Q: What does DFT-r2SCAN give for a neutral Zr vacancy in ZrTa3C4 (R-3m) (32-atom cell)?
A: The mean density of states in a window of roughly ±0.4 eV centred on EF is 0.264 states/eV per atom.

Q: What does SOGGA give for rhombohedral Hf4Zr3Ti3CuRh (R3m, no. 160)?
A: The mean density of states in a window of roughly ±0.4 eV centred on EF is 1.181 states/eV per atom.

Q: What does DFT (LDA) give for Br(Te) in trigonal Zr6AlTe2 (P31m, no. 157) (1-in-6 replacement)?
A: The mean density of states in a window of roughly ±0.4 eV centred on EF is 0.818 states/eV per atom.

Task: estimate the DFT-PBEsol result for neutral Ag(Au) in tetragonal Au2AgZn (P4/mmm, no. 123) (supercell size: 32 atoms).
Answer: mean density of states in a window of roughly ±0.4 eV centred on EF 0.259 states/eV per atom

Q: What does HISS give for monoclinic Ba7LaBi2Se4 (Pm, no. 6) (close dopant pair)?
A: The mean density of states in a window of roughly ±0.4 eV centred on EF is 0.568 states/eV per atom.

Q: What does DFT (LDA) give for neutral B(i) in tetragonal TaCuGe2 (P4/nmm, no. 129) (supercell size: 32 atoms)?
A: The mean density of states in a window of roughly ±0.4 eV centred on EF is 0.287 states/eV per atom.

Task: estimate the DFT-PBEsol result for neutral V(Ru) (site 2 of 3) in tetragonal Y2Ru3CoSi4 (P-4m2, no. 115) (supercell size: 30 atoms).
Answer: mean density of states in a window of roughly ±0.4 eV centred on EF 0.501 states/eV per atom

Q: What does SOGGA give for neutral Ru(Al) (next to 8 Al, 4 Co, 1 Cu and 1 Ru) in tetragonal RuCo3CuAl3 (P4mm, no. 99) (supercell size: 32 atoms)?
A: The mean density of states in a window of roughly ±0.4 eV centred on EF is 0.800 states/eV per atom, the spin polarization P close to the Fermi level is -49.89 %, the total magnetization of the cell is 16.27 μ_B and the max. atomic spin moment ms is 1.692 μ_B.

Q: What does DFT-r2SCAN give for ScHfZr6 (Amm2)?
A: The mean density of states in a window of roughly ±0.4 eV centred on EF is 0.872 states/eV per atom.

Task: estimate the DFT (LDA) result for trigonal FeCo3 (P-3m1, no. 164).
Answer: mean density of states in a window of roughly ±0.4 eV centred on EF 1.383 states/eV per atom, spin polarization P close to the Fermi level -4.26 % and max. atomic spin moment ms 1.493 μ_B

Task: estimate the rVV10 result for tetragonal Ba2SrMg (P4mm, no. 99).
Answer: mean density of states in a window of roughly ±0.4 eV centred on EF 1.373 states/eV per atom

Q: What does HISS give for cubic CrCo3 (Pm-3m, no. 221) (remark: doubtful: the cell isn't fully relaxed)?
A: The mean density of states in a window of roughly ±0.4 eV centred on EF is 0.351 states/eV per atom, the spin polarization P close to the Fermi level is -48.60 % and the max. atomic spin moment ms is 3.113 μ_B.

Q: What does HISS give for neutral V(Si) in tetragonal LaCu6Si2 (P4/mmm, no. 123) (supercell size: 36 atoms)?
A: The mean density of states in a window of roughly ±0.4 eV centred on EF is 0.283 states/eV per atom.

Task: estimate the DFT-HSE06 result for Ga(Si) in monoclinic Zr3Pd4Ge2Si2 (C2/m, no. 12) (1-in-6 replacement).
Answer: mean density of states in a window of roughly ±0.4 eV centred on EF 0.272 states/eV per atom

Q: What does DFT-PBEsol give for neutral V(In) (next to 3 Ca, 6 In and 3 Pd) in monoclinic CaPdIn4 (P21/m, no. 11) (supercell size: 24 atoms)?
A: The mean density of states in a window of roughly ±0.4 eV centred on EF is 0.434 states/eV per atom.

Task: estimate the r2SCAN+D3(BJ) result for N(Se) (site 1 of 2) in hexagonal NbSe2 (P63/mmc, no. 194) (3.12% N doping) (remark: doubtful: the cells may differ in a second way, such as a distortion that only some of them made, so their differences needn't come from the stated change).
Answer: mean density of states in a window of roughly ±0.4 eV centred on EF 0.544 states/eV per atom